Computed values

[r²SCAN+rVV10] hydroxyl-covered monoclinic HfO2(-111) with OH densities of 2.3 nm⁻² (terminal) and 2.3 nm⁻² (bridging), C atom (in C3H9Si; bonded to 3 H and Si; one of 3 alike) of the adsorbed product of the step O-H* + SiMe3Cl → O-SiMe3* + HCl, adsorbate coverage of 0.76 per nm² (remark: the product may have lower forms): d_C-H = 1.09 Å, d_C-Si = 1.86 Å, vertical offset Δz from the highest non-H atom of the pre-adsorption surface = 2.8 Å
[r²SCAN+rVV10] (-111)-oriented monoclinic ZrO2 after surface hydroxylation (4.5 × 10¹⁴ OH/cm² in bridging sites), C atom (in C4H10O3P; bonded to 2 H, C and P) of reacted BuPO3H2 (split into C4H10O3P (on Zr) and H (on O)), adsorbate coverage of 0.75 per nm² (remark: other products may be lower): d_C-H = 1.09 Å, C-C bond distance = 1.53 Å, d_C-P = 1.79 Å, vertical offset Δz from the highest non-H atom of the pre-adsorption surface = 2.8 Å
[r²SCAN+rVV10] bare Si(100), with buckled dimers (p(2×2)), C atom (in C4H10Ga; bonded to 3 H and C; one of 2 alike) of reacted GaEt3 (split into C4H10Ga (on Si) and C2H5 (on Si)), coverage 0.85 per nm² (remark: other products may be lower): d_C-H = 1.09 Å, C-C bond distance = 1.53 Å, vertical offset Δz from the highest non-H atom of the pre-adsorption surface = 3.2 Å
[r²SCAN+rVV10] adsorbate-free Cu (111) facet, C atom (bonded to 2 H and 2 C) of intact adsorbed Si(nPr)(OMe)3, adsorbate coverage of 0.67 per nm²: d_C-H = 1.10 Å, shortest C–C bond length = 1.52 Å, longest C-C bond distance = 1.54 Å, vertical offset Δz from the highest non-H atom of the pre-adsorption surface = 3.4 Å
[r²SCAN+rVV10] adsorbate-free Ir (111) facet, C atom (in CH3Ga; bonded to 3 H and Ga) of reacted GaMe3 (split into CH3Ga (on Ir) and 2 × CH3 (on Ir)), adsorbate coverage of 0.98 per nm² (remark: other products may be lower): d_C-H = 1.09 Å, d_C-Ga = 1.94 Å, vertical offset Δz from the highest non-H atom of the pre-adsorption surface = 3.9 Å
[r²SCAN+rVV10] gaseous diethyl sulfide (Et2S), C atom (bonded to 2 H, C and S; one of 2 alike), gas phase, single molecule: d_C-H = 1.09 Å, C-C bond distance = 1.52 Å, d_C-S = 1.81 Å
[r²SCAN+rVV10] adsorbate-free Pt (111) facet, C atom (in C5H5Ru; bonded to H, 2 C and Ru; one of 5 alike) of the adsorbed product of the step RuCp2 → Ru(C5H5)* + C5H5*, adsorbate coverage of 0.94 per nm² (remark: the program warned about the relaxation's electronic state; the product may have lower forms): d_C-H = 1.08 Å, shortest C–C bond length = 1.43 Å, longest C-C bond distance = 1.44 Å, d_C-Ru = 2.17 Å, vertical offset Δz from the highest non-H atom of the pre-adsorption surface = 3.8 Å
[r²SCAN+rVV10] Si0.5Ge0.5(100)(2×1) surface with one hydrogen atom bonded to each end of every dimer, C atom (in C2H6Ga; bonded to 3 H and Ga; one of 2 alike) of reacted GaMe3 (split into C2H6Ga (on Ge) and CH3 (on Si)), adsorbate coverage of 0.82 per nm² (remark: one random arrangement of the alloy; other products may be lower): d_C-H = 1.09 Å, d_C-Ga = 1.96 Å, vertical offset Δz from the highest non-H atom of the pre-adsorption surface = 3.5 Å
[r²SCAN+rVV10] amorphous SiO2 with 4.1 Si-CH3 groups/nm², C atom (in a molecule with no bond to the surface; bonded to H and 2 N) of intact adsorbed imidazole, adsorbate coverage of 0.69 per nm² (remark: one small patch, and a learned potential made the glass): d_C-H = 1.08 Å, minimum bond distance r_min(C–N) = 1.31 Å, maximum C–N bond length = 1.36 Å, vertical offset Δz from the highest non-H atom of the pre-adsorption surface = -1.7 Å
[r²SCAN+rVV10] pristine surface of amorphous InGaZnO4, C atom (in C4H10Ga; bonded to 2 H, C and Ga; C-C 1.53 Å, C-Ga 1.96 Å) of reacted GaEt3 (split into C4H10Ga (on O) and C2H5 (on Ga)), adsorbate coverage of 0.86 per nm² (remark: one small patch, and a learned potential made the glass; other products may be lower): d_C-H = 1.09 Å, vertical offset Δz from the highest non-H atom of the pre-adsorption surface = 1.4 Å
[r²SCAN+rVV10] bare Ru(0001), C atom (in C2H5Zn; bonded to 2 H, C and Zn) of the adsorbed product of the step ZnEt2 → ZnEt* + Et*, coverage 0.99 per nm² (remark: the product may have lower forms): d_C-H = 1.09 Å, C-C bond distance = 1.53 Å, d_C-Zn = 1.96 Å, vertical offset Δz from the highest non-H atom of the pre-adsorption surface = 4.0 Å
[r²SCAN+rVV10] bare RuAl(110), C atom (bonded to H and 2 C, and to Ru of the surface; one of 2 alike) of intact adsorbed (2,4-dimethylpentadienyl)(ethylcyclopentadienyl)ruthenium, coverage 1.00 per nm² (remark: partly dissociated, with a bond stretched by over 18%): d_C-H = 1.10 Å, shortest C–C bond length = 1.45 Å, longest C-C bond distance = 1.47 Å, bond length between adsorbate C and surface Ru = 2.16 Å, vertical offset Δz from the highest non-H atom of the pre-adsorption surface = 2.1 Å
[r²SCAN+rVV10] pristine CoSi2(111) terminated by a complete Si–Co–Si triple layer, C atom (in C4H10AlO; bonded to H, O and 2 C) of reacted AlMe2(OiPr) (split into C4H10AlO (on Co and Si) and CH3 (on Si)), adsorbate coverage of 0.91 per nm² (remark: other products may be lower): d_C-H = 1.09 Å, d_C-O = 1.49 Å, C-C bond distance = 1.51 Å, vertical offset Δz from the highest non-H atom of the pre-adsorption surface = 2.7 Å
[r²SCAN+rVV10] bare Co(0001), C atom (in C6H15NSi; bonded to 3 H and C; one of 4 alike) of reacted SiH3(NiPr2) (split into C6H15NSi (on Co) and 2 × H (on Co)), coverage 1.19 per nm² (remark: other products may be lower): d_C-H = 1.09 Å, C-C bond distance = 1.52 Å, vertical offset Δz from the highest non-H atom of the pre-adsorption surface = 4.5 Å
[r²SCAN+rVV10] bare TiN(100) surface, C atom (bonded to 3 H and C) of intact adsorbed EtCOOH, adsorbate coverage of 0.86 per nm² (remark: at best metastable, as a reacted form is lower): d_C-H = 1.09 Å, C-C bond distance = 1.52 Å, vertical offset Δz from the highest non-H atom of the pre-adsorption surface = 4.7 Å
[r²SCAN+rVV10] clean β-Si3N4(0001) surface, C atom (in C2H5O; bonded to 3 H and C) of reacted EtOH (split into C2H5O (on Si) and H (on N)), adsorbate coverage of 0.67 per nm² (remark: the surface is metastable, as it has a lower form; other products may be lower): d_C-H = 1.09 Å, C-C bond distance = 1.51 Å, vertical offset Δz from the highest non-H atom of the pre-adsorption surface = 3.2 Å